crystal & system & method & mean barium–ammonia bond length [Å] & average Ba–O(hydroxide) bond length [Å] & mean barium–oxygen distance for inner-sphere water ligands [Å] & number of H-bonds donated by the solute to the outer waters & number of hydrogen bonds donated to the solute by outer-shell water molecules \\
\hline
[Ba(NH₃)(OH)(H₂O)₅]+ (solvent: water) & capped octahedral, singlet & B3LYP-D4/C-PCM with 12 explicit outer waters & 2.901 & 2.738 & 2.853 & 9 & 6 \\